Simulation summary

hcp platinum by DFT (r2SCAN) (remark: doubtful) → electronic DOS in a window of about ±0.2 eV centered on the Fermi energy 1.660 states/eV per atom
FeB-type MnB in Pnma, +0.75% biaxial strain in the (010) plane by SCAN → net spin moment 1.05 μB per atom [lab value: unstrained MnB (Pnma): saturation moment per atom 0.96 μB]